First-principles data

## HfTi3O8 (P2), +3% equibiaxial strain in (001)
PBEsol results
atomic volume: 11.0 Å³/atom

## HfSSe (P3m1), +2% biaxial strain in (0001), no Poisson relaxation
PET-OMAD-S+D3(BJ) (machine-learned potential) results
E(ε) − E(0): 8.018 meV atom⁻¹
average in-plane stress (σxx + σyy)/2 (tensile > 0): 2.891 GPa